DFT results

- cubic calcium titanium oxide: revPBE+D3 lattice constant a 3.857 Å; vs experiment: a = 3.81 Å (E2_1 (perovskite type), listed as cubic, diffraction)
- LiNbO3-type lithium tantalate: LAK lattice constant a 5.161 Å, lattice constant c 13.891 Å; vs experiment: a = 5.155, c = 13.784 Å (undoped, melt Li/Ta 0.951, powder X-ray diffraction)